{"formula": "orthorhombic TaNbVN₃ (tantalum niobium vanadium nitride)", "sg": "Amm2, No. 38", "case": "neutral vacancy on the vanadium sublattice (v_V), 30-site supercell", "xc": "PBE", "average nearest-neighbor outward relaxation at the defect site [angstrom]": 0.134, "max. displacement of host atoms [angstrom]": 0.161}